BaRhIrSb2 (I-4m2) | r²SCAN+rVV10 | magnitude of the Sb quadrupole coupling constant 72.6 MHz | highest Sb NQR frequency 21.8 MHz
LaFe2Ga2C (P4/mmm) | r2SCAN | volume-normalized absorption cross section of a small nanosphere in water (400–700 nm) 15 μm²/μm³ | volume-normalized absorption cross section of a small nanosphere in water (700–1350 nm) 4.4 μm²/μm³